DFT results

HSE06 hybrid DFT run on NaLi2InF6 in R3, neutral Li-on-Na antisite, 40-atom cell finished: theoretical largest energy gap near the Fermi level = 7.620 eV, theoretical highest occupied to lowest unoccupied eigenvalue gap = 7.620 eV